formula, case, functional, remark, energy of the uncleaved crystal above the bulk monoclinic phase (space group P21/c) [meV per cation]
unsupported 5-cation-layer (111) slab cleaved from ferroelectric o-ZrO2 (Pca21), "top and bottom surfaces each with 5 adsorbed H2O per 46 Å² cell, polar direction c", r2SCAN on r2SCAN+rVV10 geometries, not checked against measurements, 50.0
a free-standing (101) film of 5 cation layers cut from tetragonal (P42/nmc) Hf0.5Zr0.5O2, "indexed on a 3.6 × 3.6 × 5.2 Å cell, Hf and Zr in alternate planes, with 4 H2O taken up on each face per 45 Å² cell", LDA on r2SCAN+rVV10 geometries, not checked against measurements, 84.7
vacuum-separated HfO2 (110) slab containing 4 cation planes and constructed from the tetragonal structure (space group P42/nmc), "pristine surface, fixed symmetry, indexed using lattice parameters 3.6, 3.6 and 5.2 Å", HSE06 on r2SCAN+rVV10 geometries, not checked against measurements, 154.7